Computed values

ZrMgO3 (No. 161) was studied in strained cells' stresses (r2SCAN), where its longitudinal modulus, as AMSET was given it equals 280 GPa. Within strained cells' stresses (r2SCAN), Ag2SiSe3 (No. 36) is found to have a longitudinal modulus, as AMSET was given it of 66 GPa. Within strained cells' stresses (r2SCAN), ordered Mg0.8Zn0.2Se (No. 4) (temperature: 900, bands: hse06, carriers: electrons, doping: 19) is found to have a longitudinal modulus, as AMSET was given it of 77 GPa. BiAl2Se4 (P4/nnc) was studied in strained cells' stresses (r2SCAN+rVV10), where its longitudinal modulus, as AMSET was given it equals 54 GPa. ordered Mg0.25Zn0.75Se (No. 121) was studied in strained cells' stresses (r2SCAN), where its longitudinal modulus, as AMSET was given it equals 95 GPa. Within strained cells' stresses (r2SCAN+rVV10), In2Te2S (No. 9) (temperature: 600, bands: hse06, carriers: electrons, doping: 19) is found to have a longitudinal modulus, as AMSET was given it of 39 GPa. Within strained cells' stresses (r2SCAN), ordered Mg0.5Zn0.5Se0.5S0.5 (No. 156) is found to have a longitudinal modulus, as AMSET was given it of 93 GPa. Within strained cells' stresses (r2SCAN), Li5BiS4 (P2/m) (temperature: 900, bands: hse06, carriers: electrons, doping: 19) is found to have a longitudinal modulus, as AMSET was given it of 82 GPa. Within strained cells' stresses (r2SCAN+rVV10), ordered AlSb0.5As0.5 (No. 122) is found to have a longitudinal modulus, as AMSET was given it of 117 GPa. SbSiTe3 (R-3) (temperature: 300, bands: hse06, carriers: holes, doping: 19) was studied in strained cells' stresses (r2SCAN+rVV10), where its longitudinal modulus, as AMSET was given it equals 43 GPa. Na3TeF (No. 221) (temperature: 900, carriers: holes, doping: 19) was studied in strained cells' stresses (r2SCAN+rVV10), where its longitudinal modulus, as AMSET was given it equals 68 GPa. Within strained cells' stresses (r2SCAN+rVV10), InAgTeSe (No. 24) (temperature: 300, bands: hse06, carriers: electrons, doping: 19) is found to have a longitudinal modulus, as AMSET was given it of 65 GPa.